Cs2InAlF6 in Fm-3m by r2SCAN, of the electrons alone, at long wavelengths => optical index n 1.620, Δn 0.000